formula, symmetry, system, method, remark, result
tetragonal Rb2AsOF5, "I4mm, tetragonal", -, r²SCAN, -, electron effective mass 0.83 mₑ
CoSn2, I4/mcm, "Nb substituting for Sn, 25% Nb", GGA-PBEsol, -, mean density of states in a window of roughly ±0.4 eV centred on E_F 0.707 states/eV per atom
tetragonal ordered HfPt6Al0.5Ga0.5, "I4/mmm, tetragonal", -, rev-vdW-DF2, doubtful: it includes the strain energy of another functional's geometry, ΔH_mix relative to HfPt6Ga (P4/mmm) and HfPt6Al (P4/mmm) 0.669 meV per atom
Mg4Sn3, Immm, "(100) surface, 6.5 Å film", r²SCAN, -, mean density of states in a window of roughly ±0.2 eV centred on E_F 0.431 states/eV per atom
tetragonal PdF4, "I41md, tetragonal", "Ag substituting for Pd, sublattice concentration 1/8", HSE, -, calculated width of the largest electronic gap close to E_F 1.656 eV; calculated energy gap between occupied and unoccupied states 1.656 eV; total spin moment m_s of the cell 1 Bohr magnetons; maximum local spin moment 0.354 Bohr magnetons
trigonal YIr2O6, "P-31m, trigonal", -, DFT-LDA, not the ground state, net magnetization 0.00 μ_B/atom
rhombohedral perovskite LaGaO3, -, "Nb substituting for La, sublattice concentration 1/6", r²SCAN, -, total spin moment m_s of the cell 2 Bohr magnetons
monoclinic AgNiO2, "C2/m, monoclinic", "(100) surface, d_slab = 5.2 Å", r2SCAN+rVV10, -, ionization potential (IP) 5.36 eV
orthorhombic ordered CdSe0.5Te0.5, "Pmn21, orthorhombic", "(010) surface, d_slab = 8.9 Å", GGA-PBEsol, -, calculated band gap 1.31 eV
AgCuAl4, P3m1, "(11-20) surface, 5.7 Å film", GGA-PBEsol, "doubtful: the cells may differ in a second way, such as a distortion that only some of them made, so their differences needn't come from the stated change", surface energy γ 1.11 J m-2
LaCo4B4, P42/n, "(001) surface, 3.8 Å film", HISS, -, mean density of states in a window of roughly ±0.2 eV centred on E_F 0.353 states/eV per atom
Ca6HfSe5S3, Fmm2, -, r²SCAN, -, electron effective mass 0.57 mₑ
tetragonal LuSi2NbO8, "I-4, tetragonal", "neutral missing O atom (site 1 of 2), 60-site supercell", HSE, -, "avg. 1NN radial relaxation around the defect (+ outward, − inward) -0.141 Å; displacement d_max of the most displaced host atom 0.143 Å"
trigonal ordered Rb0.5K0.5CdAs, "P-3m1, trigonal", -, HSE, -, a 4.553 Å; c 10.55 Å; theoretical density 4.378 g/cm^3; nearest-neighbor distance averaged over all atoms 2.991 Å; min. internuclear distance 2.629 Å
Mg2SiO4, Cmc21, "Re substituting for Si, 1 in 6", r²SCAN, doubtful, substitution energy E_sub 4.81 eV
Au4CuInSn6, P1, "neutral Sn vacancy (next to 3 Au and 1 Cu), 24-atom cell", HSE, -, mean density of states in a window of roughly ±0.4 eV centred on E_F 0.357 states/eV per atom